compound; space group; case; functional; remark; result
the reaction Al(CH3CH(CH2)CH3)3* → Al(CH3CH(CH2)CH3)2* + CH3CH(CH2)CH3* on Al-terminated θ-CuAl2(001); -; -; r²SCAN+rVV10//rev-vdW-DF2; this method puts whole depositions too far uphill; reaction energy for separately adsorbed reactants and products -0.08 eV
bare TiN(100); -; "reaction [C4H9O3P]H* + MoOCl4 → [C4H9O3P]MoOCl3* + HCl at a full inhibitor layer of butylphosphonic acid (bound by BuPO3H2 → PC4H10O3* + ½ H2; 5.6 per nm²), less one molecule per cell,, 1.78 nm² cell, gas at 10 Pa"; transition-state theory on r²SCAN+rVV10; "not checked against measurements; each molecule is taken to wait as the bound ion; with estimated vibrations"; "log10(k_rev/s⁻¹) at 400 °C 3.8; base-10 logarithm of the reactive sticking coefficient, 400 °C -0.1"
β-Si3N4(0001) with 6.0 F and 6.0 NH per nm²; -; "etch step (*N)SiF3 + *Si-F → *N-*Si + SiF4(g), where the two that stay were already bonded before the step (SiF4 leaving, with a neighbour's F; once the site has reacted with 2 HF), 1.50 nm² cell"; RPBE//r²SCAN+rVV10; "not checked against measurements; the product is barely a minimum"; reaction energy to the adsorbed products, before desorption 1.99 eV
a-In2O3; -; "In atom (neighbours O at 2.02, 2.04, 2.08 and 2.14 Å; nearest metal In at 3.33 Å; 2.19 Å from the defect) at an O vacancy (charge +2; the missing O was bonded to 4 In; nearest metals In at 2.1 Å, In at 2.2 Å, In at 2.9 Å, In at 3.0 Å and In at 3.9 Å)"; HSE06 on r²SCAN geometries; "such values missed their lab check, which had only other elements; a learned potential made the glass"; "C_Q(¹¹⁵In) 319 MHz; quadrupolar asymmetry 0.60"
SiF3-N(SiH3)2 + H3PO4 reaction in water (Si–N bond breaking, silicon nitride cluster model); -; 3 additional explicit water molecules, 1 M etchant, associative mechanism; PBE0-D3(BJ)/SMD//B3LYP-D4; "this method missed its lab check; ωB97M-V's Si-N barriers are far below those from measured etch rates"; "overall free-energy barrier ΔG‡ (25 °C, largest climb from the reactants or any earlier minimum) 37.8 kJ/mol; log10 of the pseudo-first-order Eyring rate constant per bond in s⁻¹ at 25 °C and 1 mol/L etchant 6.2"
elementary step cyclo[CH2CH2CH2CHCHCH]* → 1,3-CHD* + H* over Co(0001); -; chd: 1,3-cyclohexadiene; RPBE//rev-vdW-DF2; -; activation barrier relative to the adsorbed reactant 0.69 eV
the reaction MoI* → Mo* + I* on Mo(321); -; -; RPBE//rev-vdW-DF2; -; activation barrier relative to the adsorbed reactant 0.21 eV
gaseous SeEt2; -; name: diethylselenium; CCSD(T)//ωB97X-D3(BJ); -; vertical IP 8.17 eV
aluminium; Fm-3m; Ru_Al-N_i pair, 108-atom host supercell, defects separated by 2.13 Å, no host atom adjacent to both, 3 aluminum atoms next to the nitrogen; r2SCAN; -; "relaxation volume difference ΔΩ_rel (pair minus sum of isolated defects) 2.6 Å^3; greatest distance moved by a host atom 0.12 Å; Bader charge on Ru -2.86 e; closest Ru-Al contact 2.56 Å; distance of the ruthenium atom from its nominal lattice position 0.33 Å; Bader charge on N -2.17 e"
an isolated pair of neutral Y and Tl atoms; -; lowest electronic state found, classical scattering by the repulsive part of the potential, by centre-of-mass energy; scalar-relativistic MP2; "not checked against measurements; less sure, as one determinant describes the pair poorly"; "transport cross section at 100 eV 5.63 Å²; transport cross section at 300 eV 3.56 Å²; transport cross section at 1000 eV 2.04 Å²; transport cross section at 3000 eV 1.12 Å²"
the gas-phase dissociative electron attachment e⁻ + SiF2ClI → SiFClI + F⁻; -; -; ωB97M-V//ωB97X-D3(BJ); not checked against measurements; 0 K thermochemical threshold energy 3.28 eV
molecular O2 interstitial defect in amorphous InZnO (In/Zn = 1/3); -; at the edge of a void, where it stays an S = 1 O2 molecule at net charge 0, one O with no metal neighbor and the other attached to Zn at 2.30 Å; r2SCAN; "a learned potential made the glass; not checked against measurements, and a related check on crystals missed; one site in one model"; "Ec − ε(-2/0) 0.23 eV; Ec − ε(-1/0) 0.34 eV; Ec − ε(-2/-1) 0.13 eV"
Al–O bond-breaking reaction between the Al silicate model cluster [Al(OH)3-OSi(OH)3]⁻ and HF2⁻ in aqueous medium; -; 3 additional explicit water molecules, 1 M etchant, pathway in which the metal first binds the incoming group; ωB97M-V/SMD//B3LYP-D4; "this method missed its lab check; continuum solvation is poor at so high a charge; includes the metal's uptake of water; the metal may hold too few waters; forms with a further bridge, which can be much lower, were left out"; "electronic energy of the reactant complex relative to the isolated reactants -80.1 kJ/mol; electronic energy of TS1 (Al–F bond formation) relative to the isolated reactants -63.6 kJ/mol; ΔEel(INT1, bond intact, new non-aqua ligand on the metal) vs. separated reactants -115.4 kJ/mol; electronic energy of TS2 (Al–F bond formation) relative to separated reactants -86.2 kJ/mol; electronic energy, with respect to the isolated reactants, of the second intermediate with the bond unbroken and a new group other than H2O bound to the metal centre -116.3 kJ/mol; TS3 electronic energy (Al-O bond breaks, vs. free reactants) -61.9 kJ/mol"
rutile TiO2 with 1 Ti replaced by Y and 1 interstitial lithium in a supercell of 8 formula units; -; minimum-energy configuration among those tried, relaxed to σ = 0, SG P1, ideal rutile axes a ≤ b, one domain, 0 K, constant strain; LDA; "the same calculation in r2SCAN+rVV10 missed its lab check; the cell is polar, so this may be a frozen ferroelectric's response; undoped rutile TiO2 comes out much too soft"; "lowest principal static dielectric constant 24.4; intermediate principal component of the diagonalized static dielectric tensor 70.0; static relative permittivity εr (maximum principal value) 77.8"
H3PO4-induced Si–H bond breaking in the silicon model cluster Si(SiH3)3–H in water; -; 1 M etchant, +3 explicit H2O, direct reaction, no adduct formed; r²SCAN-D4/SMD//B3LYP-D4; this method missed its lab check; "overall free-energy barrier ΔG‡ (25 °C, largest climb from the reactants or any earlier minimum) 108.8 kJ/mol; log10 of the pseudo-first-order Eyring rate constant per bond in s⁻¹ at 25 °C and 1 mol/L etchant -6.3"
amorphous HfO2 with 6.7 OH/nm²; -; "reaction O-[C6H11]* + Ru(EtCp)2 → O-Ru(EtCp)* + [C6H11]EtCp (Ru(EtCp)2 = bis(ethylcyclopentadienyl)ruthenium) at a full inhibitor layer of 3-hexyne (bound by hexyne + H* → C6H11*; 2.5 per nm²), 10 Pa gas pressure, 1.19 nm² cell"; transition-state theory on rev-vdW-DF2//r²SCAN+rVV10; "not checked against measurements; an unconfirmed saddle; one patch of a glass that a learned potential made; the separated products may be too high; with estimated vibrations"; "log10(r_net / s⁻¹) per site at 150 °C, competing reactions neglected -38.1; log10(r_net / s⁻¹) per site at 250 °C, competing reactions neglected -31.2; log10(r_net / s⁻¹) per site at 350 °C, competing reactions neglected -26.5"
GeH2(SiH3)–SiH3 + H2O (aqueous Ge–Si cleavage, SiGe cluster model); -; 3 additional explicit water molecules, pure water, direct pathway without an adduct, not the lowest path found; r²SCAN-D4/SMD//B3LYP-D4; "this method missed its lab check; ωB97M-V's barriers for Ge and SiGe are far above those from measured etch rates"; overall free-energy barrier ΔG‡ (25 °C, largest climb from the reactants or any earlier minimum) 184.7 kJ/mol
c-boron nitride; -; N-on-B antisite, charge-state-specific ground-state geometry; HSE06; not checked against measurements; "minimum principal component of the elastic dipole tensor for q = 0 (positive = expansive) -5.6 eV; median of the three elastic dipole tensor eigenvalues for the defect with charge 0 (positive when the crystal tends to expand) -5.6 eV; largest principal value of the elastic dipole tensor in charge state 0 (positive for lattice expansion) 24.4 eV"
CH2CHCHCH2* → CH2CHCHCH* + H* on Ru(10-15); -; -; RPBE//rev-vdW-DF2; -; "activation barrier relative to the adsorbed reactant 1.16 eV; ETS relative to the gas-phase reactant -0.88 eV"
Nb5Si3B; P63/mcm; r2SCAN-optimized geometry; PBEsol + Boltzmann transport with a constant relaxation time; "the same calculation in r2SCAN missed its lab check on Hall coefficients for a constant mean free path; the mean Hall coefficient's sign depends on the scattering that is assumed"; "295 K ordinary Hall coeff. (low field, B along a, − for electrons, + for holes) -5.71 ×10⁻¹⁰ m³/C; low-field ordinary Hall coefficient RH at 295 K for B ∥ c 1.07 ×10⁻¹⁰ m³/C; low-field ordinary Hall constant at 295 K, averaged over field directions (positive if hole-like) -3.45 ×10⁻¹⁰ m³/C"
CH3CH2CH* → CH3CH2C* + H* on Rh(111); -; -; rev-vdW-DF2; -; "r(C···H) of the scissile bond in the transition structure 1.41 Å; TS imaginary mode frequency with a frozen slab (absolute value) 341 cm-1; net adsorbate charge at the transition state from Bader analysis -0.16 e; zero-point energy contribution to the forward activation barrier -0.06 eV"
antipolar orthorhombic (Pbca) ZrO2 with In on 6.25% of the cation sites and Nb on 6.25% of the cation sites; -; stress-free, one quasi-random Zr28In2Nb2O64 cell; LDA; not checked against measurements; "shortest lattice parameter of the pseudocubic cell 4.980 Å; median of the three pseudocubic lattice parameters 5.028 Å; longest edge of the pseudocubic cell 5.205 Å"
ScCp2Cl adsorbed on Al/Sc-terminated Al3Sc(111); -; -; detailed balance with unit sticking on r²SCAN+rVV10//rev-vdW-DF2; the same calculation in rev-vdW-DF2 missed its lab check on binding energies; "base-10 logarithm of the desorption rate constant in s⁻¹ at 200 °C 3.3; base-10 logarithm of the desorption rate constant in s⁻¹ at 300 °C 5.8; base-10 logarithm of the desorption rate constant in s⁻¹ at 400 °C 7.4"
a-InGaZnO4; -; O atom (bonded to 2 In, 1 Ga and 1 Zn at 1.84 to 2.31 Å), undefected host, quenched structure no. 1; LAK on r²SCAN geometries; "such values missed their lab check; a learned potential made the glass"; oxygen-17 quadrupolar coupling C_Q 4.24 MHz